| formula | space group | system | theory | remark | result |
|---|---|---|---|---|---|
| wurtzite AlN | P6_3mc, No. 186 | beryllium-hafnium pair (Be(Al)–Hf(Al)), charge 0, atom: Hf with 5 N at 2.00 to 2.77 Å, part of the defect | PBEsol ΔSCF on r²SCAN geometries | such values missed their lab check, which had only other elements; the frozen core may make Hf's shifts 10 to 20% too large | core-level Hf 4f binding-energy shift (relative to Hf on Al's site at charge +1) -0.61 eV |
| monoclinic ZrO2 | P21/c | Ge on Zr's site next to Hf on Zr's site, charge 0, atom: Hf with 7 O at 2.04 to 2.24 Å, part of the defect | PBEsol ΔSCF on r²SCAN geometries | such values missed their lab check, which had only other elements; the frozen core may make Hf's shifts 10 to 20% too large | core-level Hf 4f binding-energy shift (relative to Hf on Zr's site at charge 0) -0.04 eV |
| monoclinic HfO2 | P2_1/c, No. 14 | fluorine-titanium pair (F(O)–Ti(Hf)), charge +1, on the O site with 3 Hf at 2.04 to 2.14 Å, atom: Hf with 6 O at 2.03 to 2.21 Å and 1 F at 2.18 Å, 2.2 Å from the defect | PBEsol ΔSCF on r²SCAN geometries | such values missed their lab check, which had only other elements; the frozen core may make Hf's shifts 10 to 20% too large | core-level Hf 4f binding-energy shift (relative to the perfect crystal) 0.49 eV |
| beta-Ga2O3 | - | carbon-hafnium pair (C(O)–Hf(Ga)), charge -1, on the Ga site with 6 O at 1.94 to 2.08 Å and the O site with 4 Ga at 1.87 to 2.08 Å, atom: Hf with 5 O at 2.00 to 2.25 Å and 1 C at 2.10 Å, part of the defect | HSE06 ΔSCF on r²SCAN geometries | such values missed their lab check, which had only other elements; the frozen core may make Hf's shifts 10 to 20% too large | core-level Hf 4f binding-energy shift (relative to Hf on Ga's site at charge +1) -1.95 eV |
| interface model of monoclinic HfO2(001) on a-SiO2 | - | Hf atom (bonded to 6 O at 2.00 to 2.25 Å; 2.3 Å from the defect's centre; 4.0 Å into the monoclinic HfO2 from the interface) at an O vacancy (charge +2; 5.9 Å into the monoclinic HfO2 from the interface) in a stack | HSE06 ΔSCF | atoms' shifts narrowly missed their lab check; one small model of the interface; the frozen core made Hf's shifts 21% too large in test molecules | core-level Hf 4f binding-energy shift (relative to the same atom without the defect) 0.57 eV |
| sandwich of non-crystalline HfO2 between TaN(001) slabs (oxygen content raised by 4.8 atoms per nm²) | - | Hf atom (bonded to 6 O at 1.98 to 2.60 Å; 2.7 Å from the defect's centre; 2.9 Å into the amorphous HfO2 from the electrode's outer plane) at an N vacancy (0.3 Å outside the electrode's outer plane) in a stack | PBEsol ΔSCF on r²SCAN geometries | atoms' shifts narrowly missed their lab check; one small model of the interface; the stack has a lower, rebuilt form; includes a wider rearrangement of the stack; atoms move off their sites; without the defect, a final state screened by an electron from the metal, up to 1 eV under the poorly screened one; a final state screened by an electron from the metal, up to 1 eV under the poorly screened one; the frozen core made Hf's shifts 21% too large in test molecules | core-level Hf 4f binding-energy shift (relative to the same atom without the defect) -0.10 eV; initial-state part of the Hf 4f shift (relative to the same atom without the defect) 0.02 eV; final-state (screening) part of the Hf 4f shift (relative to the same atom without the defect) -0.12 eV |
| amorphous HfO2 on amorphous In3GaZn2O8 | - | Hf atom (bonded to 6 O at 2.02 to 2.47 Å and 1 H at 2.33 Å; bonded to the added H; 4.5 Å into the amorphous HfO2 from the interface) at interstitial H (charge +1; 5.6 Å into the amorphous HfO2 from the interface) in a stack | r²SCAN ΔSCF on HSE06 geometries | atoms' shifts narrowly missed their lab check; one small model of the interface; the frozen core made Hf's shifts 21% too large in test molecules | core-level Hf 4f binding-energy shift (relative to the same atom without the defect) 0.47 eV |
| W(001)/o-Hf0.5Zr0.5O2/W(001) capacitor | - | Hf atom (bonded to 3 O at 2.03 to 2.10 Å, 2 W at 3.12 to 3.29 Å and 1 Hf at 3.39 Å; 2.3 Å from the defect's centre; 2.1 Å into the orthorhombic Hf0.5Zr0.5O2 from the electrode's outer plane that the polarization points towards) at an O vacancy (4.1 Å into the orthorhombic Hf0.5Zr0.5O2 from the electrode's outer plane that the polarization points towards) in a stack | r²SCAN ΔSCF | atoms' shifts narrowly missed their lab check; one small model of the interface; the frozen core made Hf's shifts 21% too large in test molecules | core-level Hf 4f binding-energy shift (relative to the same atom without the defect) -0.39 eV |